At the r2SCAN+rVV10 shifted to the HSE06 gap level, AgC4N3 in Ima2 shows a refractive index in the long-wavelength limit of 1.88, a clamped-ion dielectric permittivity ε(∞) of 3.54, a 589 nm refractive index of 1.93, a Δn(λ → ∞) of 0.358, a birefringence at a wavelength of 589 nm of 0.396 and a νd of 23. At the r2SCAN shifted to the HSE06 gap with spin–orbit coupling level, TlNaFr2F6 in Fm-3m shows a refractive index in the long-wavelength limit of 1.60, a clamped-ion dielectric permittivity ε(∞) of 2.55, a 589 nm refractive index of 1.61, a νd of 54, a direct absorption onset at α = 1 μm⁻¹ of 5.30 eV and a calculated excess of the optical onset over the energy gap of 0.16 eV. According to r2SCAN+U shifted to the HSE06 gap, MnTa2O6 in Pbcn has a refractive index in the long-wavelength limit of 2.19, a clamped-ion dielectric permittivity ε(∞) of 4.80, a 589 nm refractive index of 2.26, a Δn(λ → ∞) of 0.056, a birefringence at a wavelength of 589 nm of 0.067 and a νd of 21. Experimentally, MnTa2O6 (Pbcn) has a size of the birefringence of 0.15 (manganotantalite, single crystal, at 589 nm). At the r2SCAN shifted to the HSE06 gap with spin–orbit coupling level, C10H12I4N2Pb in P2_1/c shows a refractive index in the long-wavelength limit of 2.18, a clamped-ion dielectric permittivity ε(∞) of 4.75, a 589 nm refractive index of 2.49, a Δn(λ → ∞) of 0.056, a birefringence at a wavelength of 589 nm of 0.065 and a direct absorption onset at α = 1 μm⁻¹ of 1.81 eV. According to r2SCAN+rVV10 shifted to the HSE06 gap, HgCs2GeS4 in C2 has a refractive index in the long-wavelength limit of 2.17, a clamped-ion dielectric permittivity ε(∞) of 4.69, a 589 nm refractive index of 2.28, a Δn(λ → ∞) of 0.238, a birefringence at a wavelength of 589 nm of 0.264 and a νd of 13. According to r2SCAN shifted to the HSE06 gap, Al2O3 in R-3 has a refractive index in the long-wavelength limit of 1.69, a clamped-ion dielectric permittivity ε(∞) of 2.85, a 589 nm refractive index of 1.70, a Δn(λ → ∞) of 0.018, a birefringence at a wavelength of 589 nm of 0.019 and a νd of 91. Experimentally, Al2O3 (corundum, R-3c) has a refractive index of 1.76 (average value) and a size of the birefringence of 0.008 (single crystal, visible). Experimentally, Al2O3 (phase not stated) has an electronic permittivity of 3.1 (from n squared). According to r2SCAN shifted to the HSE06 gap, Mg2Li3F7 in Cmc2_1 has a refractive index in the long-wavelength limit of 1.37, a clamped-ion dielectric permittivity ε(∞) of 1.88, a 589 nm refractive index of 1.38, a Δn(λ → ∞) of 0.000, a birefringence at a wavelength of 589 nm of 0.000 and a νd of 130. According to r2SCAN+rVV10 shifted to the HSE06 gap, PaRb3Te4 in Cmmm has a refractive index in the long-wavelength limit of 2.35, a clamped-ion dielectric permittivity ε(∞) of 5.50, a 589 nm refractive index of 2.85, a Δn(λ → ∞) of 0.259, a birefringence at a wavelength of 589 nm of 0.697 and a direct absorption onset at α = 1 μm⁻¹ of 1.93 eV. According to r2SCAN shifted to the HSE06 gap, SrEuCN2I2 in Cm has a refractive index in the long-wavelength limit of 1.82, a clamped-ion dielectric permittivity ε(∞) of 3.31, a 589 nm refractive index of 1.87, a Δn(λ → ∞) of 0.198, a birefringence at a wavelength of 589 nm of 0.216 and a νd of 21. At the r2SCAN+rVV10 shifted to the HSE06 gap level, Cd3RbBr7 in C2/m shows a refractive index in the long-wavelength limit of 1.97, a clamped-ion dielectric permittivity ε(∞) of 3.87, a 589 nm refractive index of 2.03, a Δn(λ → ∞) of 0.108, a birefringence at a wavelength of 589 nm of 0.130 and a νd of 19. According to r2SCAN+rVV10 shifted to the HSE06 gap, SbPSe3 in Pnma has a refractive index in the long-wavelength limit of 4.30, a clamped-ion dielectric permittivity ε(∞) of 18.5, a 589 nm refractive index of 5.05, a Δn(λ → ∞) of 0.792, a birefringence at a wavelength of 589 nm of 1.210 and a direct absorption onset at α = 1 μm⁻¹ of 1.06 eV. According to r2SCAN+rVV10 shifted to the HSE06 gap, K2CaMgBr6 in P21/c has a refractive index in the long-wavelength limit of 1.76, a clamped-ion dielectric permittivity ε(∞) of 3.10, a 589 nm refractive index of 1.79, a Δn(λ → ∞) of 0.003, a birefringence at a wavelength of 589 nm of 0.003 and a νd of 35. At the r2SCAN+rVV10 shifted to the HSE06 gap level, C11H8Br2 in P2_1 shows a refractive index in the long-wavelength limit of 1.95, a clamped-ion dielectric permittivity ε(∞) of 3.79, a 589 nm refractive index of 2.08, a Δn(λ → ∞) of 0.620, a birefringence at a wavelength of 589 nm of 0.846 and a direct absorption onset at α = 1 μm⁻¹ of 3.26 eV. At the r2SCAN shifted to the HSE06 gap with spin–orbit coupling level, Pb4GeTe5 in I4 shows a refractive index in the long-wavelength limit of 5.76, a clamped-ion dielectric permittivity ε(∞) of 33.2, a 589 nm refractive index of 5.18, a Δn(λ → ∞) of 0.695, a birefringence at a wavelength of 589 nm of 0.988 and a direct absorption onset at α = 1 μm⁻¹ of 0.46 eV. At the r2SCAN shifted to the HSE06 gap level, CrInO4F in C2/m shows a refractive index in the long-wavelength limit of 1.92, a clamped-ion dielectric permittivity ε(∞) of 3.69, a 589 nm refractive index of 2.00, a Δn(λ → ∞) of 0.058, a birefringence at a wavelength of 589 nm of 0.071 and a νd of 16. According to r2SCAN shifted to the HSE06 gap, LuWO4Cl in C2/m has a refractive index in the long-wavelength limit of 1.92, a clamped-ion dielectric permittivity ε(∞) of 3.69, a 589 nm refractive index of 1.96, a Δn(λ → ∞) of 0.088, a birefringence at a wavelength of 589 nm of 0.095 and a νd of 36.